* Mo at the (11-21)[1-100] symmetric tilt grain boundary of hcp Ru, solute swapped for a Ru atom 3.2 Å from the plane of the boundary, one per 0.84 nm² of boundary area: r2SCAN (remark: this method missed its lab check) segregation energy ΔE_seg from a bulk Ru substitutional site (negative if bound) -0.06 eV
* Mo at the coincidence boundary between Ru (0001) and trigonal α-quartz SiO₂ (0001) terminated by O, substituting on the most open Ru site, one solute atom per 0.82 nm², matched at 13:4 surface cells, rotated by 13.9°, SiO₂ strained by -0.9% and -0.9%: r2SCAN (remark: not checked against measurements; an idealized interface, with no sites tried inside the SiO2) segregation energy ΔE_seg from a bulk Ru substitutional site (negative if bound) -1.01 eV
* Zn at the coincidence-site-lattice interface Ru(0001)/bcc Ta(110), 0.76 nm² of interface per solute atom, supercell with 6:5 surface cells, rotation angle 19.5°, in-plane strains in Ta of 0.2% and -1.8%: PBEsol (remark: not checked against measurements; an idealized interface, with no sites tried inside the Ta) min E_seg vs. substitutional solute in bulk Ru (E_seg < 0: segregation favored) -0.44 eV
* P at the Ru(0001)/TiN(111) coincidence interface with Ti-terminated TiN, 1 solute per 1.01 nm², 16:13 surface unit cell match, twist angle 13.9°, TiN strain 0.3% and 0.3%: r2SCAN (remark: not checked against measurements; an idealized interface, with no sites tried inside the TiN) min E_seg vs. substitutional solute in bulk Ru (E_seg < 0: segregation favored) -1.39 eV
* S at the coincidence interface of Ru(0001) with Al-terminated α-Al2O3(0001), substituting for Ru 1.0 Å from the interface plane, one solute atom per 0.76 nm², matched at 3:1 surface cells, rotated by 30°, Al2O3 strained by -1.6% and -1.6%: r2SCAN (remark: not checked against measurements; an idealized interface, with no sites tried inside the Al2O3; the cell's two interfaces act on each other across the thin layer; a lower structure may exist) segregation energy ΔE_seg from a bulk Ru substitutional site (negative if bound) -1.72 eV
* Mo at the coincidence interface of Ru(0001) with Ti(0001), substituting on the most open Ru site, one solute atom per 1.01 nm², matched at 16:13 surface cells, rotated by 13.9°, Ti strained by 2.2% and 2.2%: r2SCAN (remark: not checked against measurements; an idealized interface, with no sites tried inside the Ti) segregation energy ΔE_seg from a bulk Ru substitutional site (negative if bound) 0.42 eV
* Mn at the coincidence-site-lattice interface Ru(0001)/β-Si₃N₄(0001), 1 solute per 1.58 nm², 25:3 surface unit cell match, twist angle 30°, Si₃N₄ strain 2.6% and 2.6%: PBEsol (remark: not checked against measurements; an idealized interface, with no sites tried inside the Si3N4) min E_seg vs. substitutional solute in bulk Ru (E_seg < 0: segregation favored) -0.36 eV
* molybdenum segregated at the Ru(0001)∥Ta-terminated WC-type TaN(0001) coincidence interface, solute on the most compressed Ru site, one per 1.01 nm², 16:13 cell match, 13.9° rotation, TaN strain 2.2% and 2.2%: r2SCAN (remark: not checked against measurements; an idealized interface, with no sites tried inside the TaN) segregation energy ΔE_seg from a bulk Ru substitutional site (negative if bound) 0.08 eV